r²SCAN run on CaSc4Rh5 (#123) finished: mean Bader charge (Ca) = 1.26 e, mean Bader charge (Sc) = 1.57 e, mean Bader charge (Rh) = -1.51 e
r²SCAN run on Ta6Co16Ge7 (#225) finished: log moment slope with log volume = 2.33, hydrostatic bulk modulus = 219 GPa
r²SCAN run on LiCa2PuO6 (#14) finished: hole mass (at 15° from the normal to the ab plane) = 1.1 m_e, hole mass (along b) = 3.6 m_e, hole mass (at 15° from a) = 11 m_e
r²SCAN run on AgGa3Cr8Se16 (#115) finished: mean Bader basin volume (Ag) = 22.6 Å³, mean Bader basin volume (Ga) = 16.2 Å³, mean Bader basin volume (Cr) = 11.0 Å³, mean Bader basin volume (Se) = 27.8 Å³
r²SCAN+rVV10 run on AgCd2GaSe2S2 (Pm) finished: mean Bader basin volume (Ag) = 22.2 Å³, mean Bader basin volume (Cd) = 21.4 Å³, mean Bader basin volume (Ga) = 14.9 Å³, mean Bader basin volume (Se) = 31.4 Å³, mean Bader basin volume (S) = 28.7 Å³
r²SCAN run on YZrRuIr (#99) finished: states at the Fermi level per eV per atom of its element (Y 4d) = 0.19, states at the Fermi level per eV per atom of its element (Zr 4d) = 0.15, states at the Fermi level per eV per atom of its element (Ru 4d) = 0.15, states at the Fermi level per eV per atom of its element (Ir 5d) = 0.36
r²SCAN + SOC run on Rb2NaNbS4 (#2) finished: r2SCAN gap with the coupling = 2.51 eV
r²SCAN+rVV10 run on Ta3SeIBr6 (#156) finished: volume = 26.4 Å³/atom
r²SCAN run on NpPd2Si2 (#139) finished: plasma frequency = 4.02 eV, rms Fermi velocity = 4.42 ×10⁵ m/s, resistivity times mean free path = 14.1 ×10⁻¹⁶ Ω m², lowest plasma frequency = 3.66 eV, highest plasma frequency = 4.67 eV, resistivity times mean free path along best axis = 10.8 ×10⁻¹⁶ Ω m²
r²SCAN run on VPt4 (I4/m) finished: elastic constant (C16) = -30.3 GPa
r²SCAN+rVV10 shifted to the HSE06 gap run on KNa2AsS4 (#121) finished: refractive index at long wavelengths = 1.98, electronic permittivity = 3.90, refractive index at 589 nm = 2.05, birefringence at long wavelengths = 0.032, birefringence at 589 nm = 0.036, Abbe number = 19
r²SCAN+rVV10 run on C2H10CeCl3O3 (#2) finished: bulk over shear modulus = 2.49, longitudinal sound speed = 3.44 km/s, transverse sound speed = 1.76 km/s, mean sound speed = 1.97 km/s, Debye temperature = 257 K, minimum lattice thermal conductivity = 0.74 W/(m K)
r²SCAN run on La4Pt2Cu5 (#10) finished: states at Fermi level with spin-orbit coupling = 0.60 per eV per atom, cohesive energy with spin-orbit coupling = 4.54 eV/atom
r²SCAN run on MnPdRhO6 (#163) finished: mean Bader charge (Mn) = 1.99 e, mean Bader charge (Pd) = 1.54 e, mean Bader charge (Rh) = 1.69 e, mean Bader charge (O) = -0.87 e
r²SCAN run on wurtzite indium(III) nitride finished: field gradient Vzz (In) = 1.20 ×10²¹ V/m², field gradient's asymmetry (In) = 0.00, quadrupole coupling size (In) = 22.5 MHz, highest NQR line (In) = 3.74 MHz, field gradient Vzz (N) = -0.079 ×10²¹ V/m², field gradient's asymmetry (N) = 0.00
r²SCAN+rVV10 run on PdReCl6 (#12) finished: nearest neighbours (Re–Cl) = 2.31 Å, nearest neighbours (Pd–Cl) = 2.33 Å
r²SCAN run on ScHfAl6 (P4/mmm) finished: states at the Fermi level per eV per atom of its element (Sc 3d) = 0.42, states at the Fermi level per eV per atom of its element (Hf 5d) = 0.47, states at the Fermi level per eV per atom of its element (Al 3p) = 0.14
r²SCAN run on YRh2In (Fm-3m) finished: states at the Fermi level = 0.25 per eV per atom
r²SCAN run on Nb2Mn3Pd (#40) finished: volume = 15.3 Å³/atom
r²SCAN+rVV10 run on C11H15N3O5 (#2) finished: hole mass (at 23° from the normal to the bc plane) = 26 m_e
r²SCAN run on Cs2RuF8 (C2/m) finished: energy above hull = 47 meV/atom, cohesive energy = 3.60 eV/atom, density = 3.56 g/cm³
r²SCAN run on CaCuP (P63/mmc) finished: interband onset = 1.80 eV, sunlight absorbed by an opaque piece = 60 %, daylight through a 10 nm film = 22 %, width of hyperbolic range = 0.00 eV, mean interband ε2 from 800 to 2500 nm = 0.02
r²SCAN run on Ca6SbO8 (#225) finished: reflectance (450 nm) = 11 %, reflectance (550 nm) = 12 %, reflectance (633 nm) = 11 %, reflectance (650 nm) = 10 %
r²SCAN+U run on Li2Ni3GaO8 (#12) finished: mean Bader charge (Li) = 0.90 e, mean Bader charge (Ni) = 1.52 e, mean Bader charge (Ga) = 1.98 e, mean Bader charge (O) = -1.04 e